Calculated properties

With r2SCAN+rVV10, we obtain for As₂Co₂HfZr [P-4m2, no. 115] a m_h* (harmonic average over directions) of 1.186 m_0. Calculations on AgS₂Sb [Pnma, no. 62] with rVV10 yield a m_h* (harmonic average over directions) of 1.413 m_0, an isotropic shear modulus μ (Hill approximation) of 10.70 GPa, an E_VRH of 29.26 GPa, a ν_VRH of 0.367 and a longitudinal sound speed in the polycrystalline material of 3.214 km s⁻¹. With r2SCAN, we obtain for CGaOSc [R-3m, no. 166] a m_h* (harmonic average over directions) of 0.300 m_0. With r2SCAN, we obtain for KNO₂ [Amm2, no. 38] (remark: doubtful) a m_h* (harmonic average over directions) of 2.966 m_0.